Calculated properties

GGA-PBEsol predicts that trigonal Be3Zn5S7Se in P3m1, trigonal has an elastic stiffness constant C13 of 46.92 GPa, an elastic stiffness constant C33 of 170.2 GPa, an elastic stiffness constant C44 of 33.96 GPa, a ν (Hill average) of 0.292, a longitudinal wave velocity of the polycrystalline aggregate of 5.895 km/s and an isotropic aggregate VS of 3.195 km/s.
GGA-PBEsol predicts that hexagonal Fe6SiGe2 in P-62m, hexagonal has an elastic stiffness constant C13 of 172.4 GPa, an elastic stiffness constant C33 of 192.8 GPa, an elastic stiffness constant C44 of 98.12 GPa, a maximum site-projected spin moment of 2.284 Bohr magnetons, a ν (Hill average) of 0.347 and a longitudinal wave velocity of the polycrystalline aggregate of 5.947 km/s.
GGA-PBEsol predicts that rhombohedral ScZnPO in R-3m, rhombohedral has an elastic stiffness constant C13 of 68.07 GPa, an elastic stiffness constant C33 of 210.7 GPa, an elastic stiffness constant C44 of 61.82 GPa, a ν (Hill average) of 0.279, a longitudinal wave velocity of the polycrystalline aggregate of 6.509 km/s and an isotropic aggregate VS of 3.602 km/s.
GGA-PBEsol predicts that rhombohedral Ga4AlN5 in R3m, rhombohedral has an elastic stiffness constant C13 of 86.66 GPa, an elastic stiffness constant C33 of 399.2 GPa, an elastic stiffness constant C44 of 93.02 GPa, a ν (Hill average) of 0.262, a HV (empirical estimate) of 16.29 GPa and a longitudinal wave velocity of the polycrystalline aggregate of 7.750 km/s.
GGA-PBEsol predicts that hexagonal Co2Ir in P-6m2, hexagonal (remark: not the ground state) has an elastic stiffness constant C13 of 139.5 GPa, an elastic stiffness constant C33 of 423.7 GPa, an elastic stiffness constant C44 of 113.8 GPa, a maximum site-projected spin moment of 1.714 Bohr magnetons, a ν (Hill average) of 0.275 and a longitudinal wave velocity of the polycrystalline aggregate of 5.565 km/s.
DFT-LDA predicts that tetragonal AgAlSnTe4 in I-4, tetragonal has an elastic stiffness constant C13 of 28.49 GPa, an elastic stiffness constant C33 of 50.28 GPa, an elastic stiffness constant C44 of 25.23 GPa, a ν (Hill average) of 0.281, a longitudinal wave velocity of the polycrystalline aggregate of 3.128 km/s and an isotropic aggregate VS of 1.727 km/s.
vdW-DF3-opt2 predicts that tetragonal Ni2CuIn in P4/mmm, tetragonal has an elastic stiffness constant C13 of 132.9 GPa, an elastic stiffness constant C33 of 204.5 GPa, an elastic stiffness constant C44 of 97.09 GPa, a direction-averaged Drude plasma frequency of 4.429 eV, an ab-plane unscreened plasma frequency of 3.844 eV and an intraband plasma frequency ωp (E ∥ c) of 5.412 eV.
GGA-PBEsol gives rhombohedral YAuSe2 in R-3m, rhombohedral an elastic stiffness constant C13 of 50.50 GPa, an elastic stiffness constant C33 of 173.7 GPa, an elastic stiffness constant C44 of 1.37 GPa and a ν (Hill average) of 0.432.
HSE06 hybrid DFT gives hexagonal CsZnAs in P-6m2, hexagonal an elastic stiffness constant C13 of 10.01 GPa, an elastic stiffness constant C33 of 55.82 GPa, an elastic stiffness constant C44 of 13.12 GPa, a ν (Hill average) of 0.242, a longitudinal wave velocity of the polycrystalline aggregate of 3.613 km/s and an isotropic aggregate VS of 2.108 km/s.
GGA-PBEsol gives BeZn3S2Se2 in R3m an elastic stiffness constant C13 of 42.98 GPa, an elastic stiffness constant C33 of 146.0 GPa, an elastic stiffness constant C44 of 30.89 GPa, a ν (Hill average) of 0.294, a longitudinal wave velocity of the polycrystalline aggregate of 5.170 km/s and an isotropic aggregate VS of 2.790 km/s.
GGA-PBEsol predicts that AgMg2BO4 in I-42m has an elastic stiffness constant C13 of 121.4 GPa, an elastic stiffness constant C33 of 148.8 GPa, an elastic stiffness constant C44 of 72.47 GPa, a ν (Hill average) of 0.333, a longitudinal wave velocity of the polycrystalline aggregate of 6.853 km/s and an isotropic aggregate VS of 3.426 km/s.
GGA-PBEsol gives tetragonal Mg2NbIn in P4/mmm, tetragonal an elastic stiffness constant C13 of 44.84 GPa, an elastic stiffness constant C33 of 146.3 GPa, an elastic stiffness constant C44 of 63.88 GPa, a direction-averaged Drude plasma frequency of 3.770 eV, an ab-plane unscreened plasma frequency of 3.855 eV and an intraband plasma frequency ωp (E ∥ c) of 3.594 eV.
DFT-LDA predicts that trigonal CsGaSbH in P3m1, trigonal has an elastic stiffness constant C13 of 17.18 GPa, an elastic stiffness constant C33 of 36.90 GPa, an elastic stiffness constant C44 of 19.15 GPa, a ν (Hill average) of 0.251, a longitudinal wave velocity of the polycrystalline aggregate of 3.300 km/s and an isotropic aggregate VS of 1.904 km/s.
GGA-PBEsol gives tetragonal TiMoNi in I4mm, tetragonal an elastic stiffness constant C13 of 154.4 GPa, an elastic stiffness constant C33 of 329.1 GPa, an elastic stiffness constant C44 of 79.49 GPa, a direction-averaged Drude plasma frequency of 4.186 eV, an ab-plane unscreened plasma frequency of 4.259 eV and an intraband plasma frequency ωp (E ∥ c) of 4.036 eV.
GGA-PBEsol predicts that Mn2Ru4Al3In3 in I4/mmm has an elastic stiffness constant C13 of 136.4 GPa, an elastic stiffness constant C33 of 220.7 GPa, an elastic stiffness constant C44 of 70.65 GPa, a maximum site-projected spin moment of 3.007 Bohr magnetons, a ν (Hill average) of 0.321 and a longitudinal wave velocity of the polycrystalline aggregate of 5.255 km/s.
GGA-PBEsol predicts that trigonal Cd3Zn3S4Se2 in P3m1, trigonal has an elastic stiffness constant C13 of 43.66 GPa, an elastic stiffness constant C33 of 117.4 GPa, an elastic stiffness constant C44 of 18.47 GPa, a ν (Hill average) of 0.345, a longitudinal wave velocity of the polycrystalline aggregate of 4.347 km/s and an isotropic aggregate VS of 2.113 km/s.
GGA-PBEsol gives tetragonal LuY2Cu in P4/mmm, tetragonal an elastic stiffness constant C13 of 41.79 GPa, an elastic stiffness constant C33 of 65.91 GPa, an elastic stiffness constant C44 of 39.01 GPa, a direction-averaged Drude plasma frequency of 3.707 eV, an ab-plane unscreened plasma frequency of 4.186 eV and an intraband plasma frequency ωp (E ∥ c) of 2.483 eV.
GGA-PBEsol gives tetragonal AgCu in I4_1/amd, tetragonal an elastic stiffness constant C13 of 121.6 GPa, an elastic stiffness constant C33 of 176.0 GPa, an elastic stiffness constant C44 of 53.83 GPa, a direction-averaged Drude plasma frequency of 9.043 eV, an ab-plane unscreened plasma frequency of 9.033 eV and an intraband plasma frequency ωp (E ∥ c) of 9.062 eV.
HSE06 hybrid DFT gives trigonal RuIr2Ag in P3m1, trigonal an elastic stiffness constant C13 of 144.7 GPa, an elastic stiffness constant C33 of 389.9 GPa, an elastic stiffness constant C44 of 50.53 GPa, a ν (Hill average) of 0.337, a longitudinal wave velocity of the polycrystalline aggregate of 4.740 km/s and an isotropic aggregate VS of 2.351 km/s.
GGA-PBEsol predicts that tetragonal WRu2Ni in P4/mmm, tetragonal has an elastic stiffness constant C13 of 259.6 GPa, an elastic stiffness constant C33 of 453.6 GPa, an elastic stiffness constant C44 of 216.0 GPa, a ν (Hill average) of 0.276, a longitudinal wave velocity of the polycrystalline aggregate of 6.202 km/s and an isotropic aggregate VS of 3.448 km/s.
GGA-PBEsol gives rhombohedral Ca2PtSe in R-3m, rhombohedral an elastic stiffness constant C13 of 43.21 GPa, an elastic stiffness constant C33 of 84.11 GPa, an elastic stiffness constant C44 of 40.25 GPa, a ν (Hill average) of 0.286, a longitudinal wave velocity of the polycrystalline aggregate of 3.919 km/s and an isotropic aggregate VS of 2.146 km/s.
BEEF-vdW gives rhombohedral MgY2Te4 in R-3m, rhombohedral an elastic stiffness constant C13 of 4.66 GPa, an elastic stiffness constant C33 of 17.69 GPa, an elastic stiffness constant C44 of 4.94 GPa and a ν (Hill average) of 0.232.
HSE06 hybrid DFT predicts that tetragonal Mg2ScSn in P4/mmm, tetragonal has an elastic stiffness constant C13 of 27.35 GPa, an elastic stiffness constant C33 of 109.8 GPa, an elastic stiffness constant C44 of 51.26 GPa, a ν (Hill average) of 0.195, a longitudinal wave velocity of the polycrystalline aggregate of 5.482 km/s and an isotropic aggregate VS of 3.373 km/s.
GGA-PBEsol gives trigonal Ba2CaSe3 in P-3m1, trigonal an elastic stiffness constant C13 of 31.91 GPa, an elastic stiffness constant C33 of 69.67 GPa, an elastic stiffness constant C44 of 33.97 GPa, a ν (Hill average) of 0.261, a longitudinal wave velocity of the polycrystalline aggregate of 3.985 km/s and an isotropic aggregate VS of 2.267 km/s.